We ran a mean-field microkinetic model on rev-vdW-DF2 (worse than guessing on published processes) on thermal ALD of RuAl on Al-terminated RuAl(100) from Ru(acac)2(CO)2, then Al(CH3)3, then H2 (doses: 10 Pa for 2 s then 100 Pa for 10 s then 100 Pa for 10 s, with 5 s purges, acac: acetylacetonate) (remark: this model missed its lab check; the model has no sink for the precursor's carbon, so any that stays limits growth; saturation is unsure, as dense layers rebuild the surface; the cycles deposit an excess of the co-reactant's metal, with solid Al2O3 favoured; the co-reactant alone keeps depositing its own metal) and found that its net Al growth per cycle at 400 °C is 3.6 atoms/nm² and its net Ru growth per cycle at 400 °C is 0.10 atoms/nm².
We ran a mean-field microkinetic model on optB88-vdW//rev-vdW-DF2 (worse than guessing on published processes) on a Ti(C6H6)2/purge/AlH(CH3)2/purge thermal ALD cycle for TiAl on γ-TiAl(110) (Al-terminated) (doses: 10 Pa for 2 s then 100 Pa for 10 s, with 5 s purges) (remark: this model missed its lab check; the model has no sink for the precursor's carbon, so any that stays limits growth; saturation is unsure, as dense layers rebuild the surface; no growth of TiAl, with solid C favoured; that may be false, as this functional puts deposition too far uphill; the co-reactant alone keeps depositing its own metal; not yet steady) and found that its net Al growth per cycle at 300 °C is 0.51 atoms/nm² and its net Ti growth per cycle at 300 °C is 0.00 atoms/nm².